Computed values

formula, space group, method, result
Y₄RhPd₁₅, #123, r2SCAN, K0 146 GPa
ScZr3C2, P-3m1, r2SCAN, modulus of rigidity (G) 71 GPa; tensile modulus 177 GPa
Zn23PdO24, C2/m, r2SCAN, mass per unit volume 7.01 g/cm³; formation energy with respect to competing phases 130 meV/atom; E_coh per atom 3.67 eV/atom
Sc₂Zr₄GeSe₁₂, #12, r2SCAN, percentage of total facet area from the dominant form in the equilibrium morphology 80 %; equilibrium morphology flatness 7.04; elongation of the crystal's equilibrium form 1.18; energy of formation for a particle 5 nanometres in size -1.450 eV/atom